First-principles data

unsupported (100) slab of rutile GeO$_{2}$ (space group P42/mnm) containing 6 cation layers, 2×2 surface unit cell, area 51 Å², H$_{2}$O adsorbed on both sides, 5 on each by r2SCAN+rVV10 (remark: not checked against measurements) → surface stress along the 5.75 Å cell edge (tensile positive) -1.38 N/m, surface stress in the in-plane direction orthogonal to the 5.75 Å edge of the surface cell (positive values tensile) -1.73 N/m, absolute value of the shear surface stress τ$_{xy}$ with x parallel to the 5.75 Å lattice vector 0.00 N/m